Computed values

HSE12s predicts that a (001) slab of Ba2Sr2Zn (slab thickness of about 13 Å, indexed in the ordered cell, Sr atoms nearest the surface replaced with Eu) has a calculated band gap of 0.00 eV.
DFT (r2SCAN) gives NaGeP(11-20) surface in P63mc, no. 186 (t_film = 3.6 Å) an ionization potential of 3.69 eV.
DFT-PBEsol predicts that MgHf2O5(010) surface in Cmcm, no. 63 (t_film = 10.3 Å) has a calculated smallest direct gap of 3.466 eV.
r²SCAN+D3(BJ) gives a neutral Hf vacancy (next to 6 Se) in Hf2Se3Te in Cm (36-atom cell, from the pure elements) a formation energy of 6.93 eV.
r²SCANh predicts that Pb4MgTe3Se2 in I4mm has a calculated band gap of 1.48 eV.
optPBE-vdW gives FeRh2Co in I-4m2, no. 119 a density of states within about 0.4 eV of the Fermi level of 1.414 states/eV per atom, a spin polarisation near the Fermi level of 3.41 % and a largest spin moment on one atom of 2.517 μB.
hybrid DFT (HSE06) predicts that Rb2TiBr6 in Fm-3m has a volume of 33.9 Å³ per atom.
PET-OMAD-S (machine-learned potential) gives Hg3STe2(010) surface in Cmc21, no. 36 (t_film = 11.5 Å) a surface energy of 0.14 J/m².
MACE-MPA-0 (machine-learned potential) predicts that the (11-20) surface of Sr2PtAl in R3m (10.8 Å film) has a surface energy of 0.53 J/m².
N12 gives Ti4InGeC2(11-20) surface in P-6m2, no. 187 (t_film = 6.2 Å) a work function of 3.04 eV.
hybrid DFT (HSE06) gives Ga4AlPSb4(11-20) surface in R3m, no. 160 (t_film = 6.4 Å) a calculated smallest direct gap of 0.845 eV.
DFT (r2SCAN) gives ScIr2Co in C2/m, no. 12 a bulk modulus of 197 GPa.